Computed values

[PBEsol on r²SCAN+rVV10 geometries] a free-standing (011) film of 8 cation layers cut from polar orthorhombic (Pca21) HfO2, polar axis c, with 1 × (O²⁻ added on the positive face and O²⁻ taken off on the negative face) per 37 Å² cell (remark: not checked against measurements; it may have no barrier to the lower form; only metastable): E_vac at the face with positive polarisation charge referenced to E_vac at the face with negative polarisation charge = 1.53 eV
[LDA on r²SCAN+rVV10 geometries] a free-standing (101) film of 8 cation layers cut from polar orthorhombic (Pca21) ZrO2, polar axis c, with 1 × (F⁻ added on the positive face and H⁺ added on the negative face) per 37 Å² cell (remark: not checked against measurements; sensitive to the arrangement of H): E_vac at the face with positive polarisation charge referenced to E_vac at the face with negative polarisation charge = 0.62 eV